Calculated properties

HSE06+D3 run on SmInS3 in Pnma (remark: 4f moments left out) finished: net moment = 0.0 μB per atom
r²SCAN+U run on Ho13Cr5Sb6O42 in P-1 (remark: 4f moments left out; the magnetic order is undecided) finished: net moment = 0.2 μB per atom
DFT-HSE06 run on La2MoO6 in I4_1/acd finished: net moment = 0.0 μB per atom
DFT-r2SCAN run on LiScAu6 in Fm-3m finished: net moment = 0.0 μB per atom
r²SCAN+rVV10 run on PbIn2Te3 in Immm finished: net moment = 0.0 μB per atom
r²SCAN+rVV10 run on ZrNbRu4InSn in P4/mmm finished: net moment = 0.0 μB per atom
DFT-r2SCAN run on CdTe2 in Pa-3 finished: net moment = 0.0 μB per atom
DFT-r2SCAN run on Fe2Co in Cmcm finished: net moment = 2.5 μB per atom
r²SCAN+rVV10 run on chalcopyrite ZnSnN2 in I-42d finished: net moment = 0.0 μB per atom
DFT-HSE06 run on HfNb4O8 in P6_3/mmc finished: net moment = 0.0 μB per atom
DFT-r2SCAN run on LiMg2AlS4 in I-4 finished: net moment = 0.0 μB per atom
r²SCAN+rVV10 run on Sr2CaSnSe2S2 in Cm finished: net moment = 0.0 μB per atom
DFT-r2SCAN run on ScZr5Be2B10 in C2/m finished: net moment = 0.0 μB per atom
r²SCAN+rVV10 run on Hg2SiSe4 in I-4 finished: net moment = 0.0 μB per atom
r²SCAN+U run on CrB4O6N in F-43m finished: net moment = 0.0 μB per atom
r²SCAN+U run on SrCrO2 in P4/mmm finished: net moment = 0.0 μB per atom
DFT-HSE06 run on CuAlGe2As4 in I-4 finished: net moment = 0.0 μB per atom
DFT-r2SCAN run on Bi4Ta6Nb13O13 in P4mm (remark: the magnetic order is undecided) finished: net moment = 0.0 μB per atom
r²SCAN0 run on Rb3Ba2W2O8(AsO4) in P2_1/m finished: net moment = 0.0 μB per atom
r²SCANh run on PtSiS in P2_13 finished: net moment = 0.0 μB per atom
DFT-r2SCAN run on ZnGe3Sb2 in P-42_1m finished: net moment = 0.0 μB per atom
r²SCAN+U run on Pb4Bi3Fe2Cr3O16 in P3m1 finished: net moment = 0.0 μB per atom
DFT-r2SCAN run on Zn2CrSe3 in Imm2 finished: net moment = 0.7 μB per atom
r²SCAN+rVV10 run on LiHf4Te8 in C2/m finished: net moment = 0.0 μB per atom